Calculated properties

| crystal | case | theory | remark | result |
|---|---|---|---|---|
| non-crystalline HfO2 with 6.7 surface OH groups per square nanometer | reaction O-H* + HfCp(OMe)3 → O-Hf(C5H5)(OMe)2* + MeOH (HfCp(OMe)3 = (cyclopentadienyl)trimethoxohafnium) at a full inhibitor layer of aniline (bound by aniline + OH* → C6H6N* + H2O; 4.2 per nm²), less one molecule per cell,, 1.19 nm² cell, gas at 10 Pa | transition-state theory on HSE06-D3(BJ)//r2SCAN+rVV10 | not checked against measurements; from a constrained structure, not a true saddle; one patch of a glass that a learned potential made; the top may be a constrained point on the way into the layer; with estimated vibrations | log10 k_fwd (k_fwd in s⁻¹, adsorbed reactant) at 250 °C 3.5; log10 k_r (reverse reaction, k_r in s⁻¹) at 250 °C 5.6; log10 of the reaction probability at 250 °C -5.6 |
| bare (0001) face of ruthenium | reaction [C5H14NSi]* + NiCp2 → C5H5* + [C5H14NSi]Ni(C5H5)* (NiCp2 = bis(cyclopentadienyl)nickel) at a full inhibitor layer of (dimethylamino)trimethylsilane (bound by SiMe3(NMe2) → SiC5H14N* + ½ H2; 1.9 per nm²), 1.57 nm² cell | optB88-vdW//r2SCAN+rVV10 | not checked against measurements; from a constrained structure, not a true saddle | ΔE_TS (vs. separated reactants) 2.61 eV; activation energy E_a referenced to the adsorbed state 3.22 eV |
| non-crystalline SiO2 with 4.1 surface OH groups per square nanometer | reaction O-H* + SiH2I2 → O-SiH2I* + HI at a full inhibitor layer of (dimethylamino)trimethylsilane (bound by SiMe3(NMe2) + H* → SiC3H9* + C2H7N; 2.8 per nm²), less one molecule per cell,, 1.45 nm² cell | r2SCAN+rVV10 | not checked against measurements; from a constrained structure, not a true saddle; one patch of a glass that a learned potential made; the slab has a lower form | ΔE_TS (vs. separated reactants) 0.40 eV; activation energy E_a referenced to the adsorbed state 0.92 eV; shift of the transition-state energy by the inhibitor, inhibited less uninhibited surface, each at its best site 0.23 eV |
| bare TiN(100) surface | reaction [C5H8N]* + Ru(tmm)(CO)3 → [C5H8N]Ru(tmm)(CO)2* + CO (Ru(tmm)(CO)3 = tricarbonyl(trimethylenemethane)ruthenium) at a full inhibitor layer of pentanenitrile (bound by BuCN → C5H8N* + ½ H2; 2.8 per nm²), less one molecule per cell,, 1.78 nm² cell, gas at 10 Pa | transition-state theory on rev-vdW-DF2//r2SCAN+rVV10 | not checked against measurements; a higher saddle may lie on the way; an unconfirmed saddle; with estimated vibrations | log10 of the net rate per site in s⁻¹ at 150 °C, for this reaction in the absence of competing ones -16.4; log10 of the net rate per site in s⁻¹ at 250 °C, for this reaction in the absence of competing ones -13.8; log10 of the net rate per site in s⁻¹ at 350 °C, for this reaction in the absence of competing ones -12.0 |
| bare (110) face of tungsten | reaction Hf(OiPr)4 → Hf(OiPr)3* + OiPr* (Hf(OiPr)4 = tetraisopropoxohafnium) at a full inhibitor layer of butanethiol (bound by BuSH → C4H9S* + ½ H2; 6.1 per nm²), 1.48 nm² cell, gas at 10 Pa | transition-state theory on r2SCAN+rVV10 | not checked against measurements; a structure isn't fully relaxed; from a constrained structure, not a true saddle; the final products' energy is unknown; with estimated vibrations | log10 of the net rate per site in s⁻¹ at 150 °C, for this reaction in the absence of competing ones -105.2; log10 of the net rate per site in s⁻¹ at 250 °C, for this reaction in the absence of competing ones -86.2; log10 of the net rate per site in s⁻¹ at 350 °C, for this reaction in the absence of competing ones -73.3 |
| amorphous Al2O3 with 7.2 OH per nm² | reaction O-H* + AlMe2(OiPr) → O-AlMe2* + iPrOH (AlMe2(OiPr) = isopropoxodimethylaluminium) at a full inhibitor layer of aniline (bound by aniline + OH* → C6H6N* + H2O; 4.5 per nm²), less one molecule per cell,, 1.11 nm² cell, gas at 10 Pa | transition-state theory on rev-vdW-DF2//r2SCAN+rVV10 | not checked against measurements; from a constrained structure, not a true saddle; one patch of a glass that a learned potential made; the slab has a lower form; the top may be a constrained point on the way into the layer; with estimated vibrations | log10 k_fwd (k_fwd in s⁻¹, adsorbed reactant) at 250 °C 0.8 |
| amorphous MoO3 with 4.1 OH per nm² (a model of molybdenum's native oxide) | reaction MoCl5 → MoCl4* + Cl* at a full inhibitor layer of (dimethylamino)trimethylsilane (bound by SiMe3(NMe2) + H* → SiC3H9* + C2H7N; 2.7 per nm²), less one molecule per cell,, 1.46 nm² cell, gas at 10 Pa | transition-state theory on HSE06-D3(BJ)//r2SCAN+rVV10 | not checked against measurements; a structure isn't fully relaxed; a surface atom is drawn up, over an unknown barrier; from a constrained structure, not a true saddle; one patch of a glass that a learned potential made; with estimated vibrations | log10 k_fwd (k_fwd in s⁻¹, adsorbed reactant) at 400 °C 3.8 |
| bare (110) face of molybdenum | tris(tert-butoxy)(hydroxy)silane adsorbed on a full inhibitor layer of (dimethylamino)trimethylsilane (bound by SiMe3(NMe2) → SiC5H14N* + ½ H2; 2.0 per nm²), less one molecule per cell,, 1.54 nm² cell | rev-vdW-DF2//r2SCAN+rVV10 | not checked against measurements | molecular adsorption energy, E(surface + molecule) − E(surface) − E(molecule) -1.02 eV |